crystal, symmetry, system, functional, wave-like tunneling fraction of κL at 300 K from the Boltzmann transport equation with a machine learning potential [%], 4ph share of the total scattering rate of heat-carrying phonons at 300 K (phonon BTE with an ML potential) [%], phonon MFP at 50% of cumulative κL at 300 K from the Boltzmann transport equation with an MLIP [nm], BTE-calculated a-axis lattice thermal conductivity κL at T = 300 K using a machine learning potential (MLP) [W m-1 K-1], κ_lat along the b axis at 300 K from the phonon Boltzmann equation with a machine-learned potential [W m-1 K-1], c-axis lattice thermal conductivity at 300 K from the Boltzmann transport equation with a machine-learned potential [W m-1 K-1], observed
ZnMg2S3, Cmc21, temperature: 300, "Boltzmann equation in PET-MAD, on a structure that the potential relaxed and DFT didn't", 1.19, 8.9, 117.2, 14.48, 14.97, 16.88, -
AlIn3O6, R-3, temperature: 300, "Boltzmann equation in PET-MAD, on a structure that the potential relaxed and DFT didn't", 3.78, 2.5, 102.1, 14.10, 14.10, 10.93, -
In3CuSb2Te2, P-4m2, temperature: 300, "Boltzmann equation in PET-MAD, on a structure that the potential relaxed and DFT didn't", 0.96, 17.0, 128.2, 8.77, 8.77, 7.29, -
Sn2MgO3, Pnma, temperature: 300, "Boltzmann equation in PET-MAD, on a structure that the potential relaxed and DFT didn't", 9.72, 9.4, 16.9, 3.11, 5.05, 2.63, -
Ca3BN3, P4/mmm, temperature: 300, "Boltzmann equation in PET-MAD, on a structure that the potential relaxed and DFT didn't", 2.27, 13.2, 18.8, 12.61, 12.61, 5.09, -
LuAgTe2, P3m1, temperature: 300, "Boltzmann equation in PET-MAD, on a structure that the potential relaxed and DFT didn't", 16.65, 23.7, 13.0, 0.76, 0.76, 0.47, -
InSb, F-43m, temperature: 300, "Boltzmann equation in PET-MAD, on a structure that the potential relaxed and DFT didn't", 1.12, 20.5, 299.7, 16.43, 16.43, 16.43, "thermal conductivity 18 W/(m K) (zincblende, 298 K), thermal conductivity 0.18 W/(cm K), or 18 W/(m K) (300 K)"
ZnCa4O5, R-3m, temperature: 300, "Boltzmann equation in PET-MAD, on a structure that the potential relaxed and DFT didn't", 25.00, 18.0, 2.0, 3.29, 3.29, 1.60, -
kesterite Ag2ZnGeS4, I-4, temperature: 300, "Boltzmann equation in PET-MAD, on a structure that the potential relaxed and DFT didn't", 18.79, 30.4, 8.4, 0.72, 0.72, 0.64, -
LaBO3 (lanthanum borate), Pnma, temperature: 300, "Boltzmann equation in PET-MAD, on a structure that the potential relaxed and DFT didn't", 9.80, 6.4, 13.2, 3.05, 3.31, 3.60, -
Mn3Ga4P6O24, P-1, temperature: 300, "Boltzmann equation in PET-OMat, on a structure that the potential relaxed and DFT didn't", 36.59, 8.8, 5.5, 1.69, 1.30, 0.99, -
ZnMg3Te4, P-43m, "temperature: 300, grain: 20", "Boltzmann equation in PET-MAD, on a structure that the potential relaxed and DFT didn't", 1.13, 19.4, 202.3, 12.60, 12.60, 12.60, -